Calculated properties

The (10-10) surface of wurtzite AlN (space group P63mc) (8.1 Å film) was studied in DFT (PBE), where its average nearest-neighbor distance ⟨dNN⟩ equals 1.836 Å, its distance between the top and bottom atomic planes of the slab equals 6.253 Å and its shortest interatomic distance equals 1.780 Å.
Cs2SnBrCl5 (space group I4mm) was studied in PET-OMat-S (machine-learned potential), where its bulk modulus equals 8 GPa.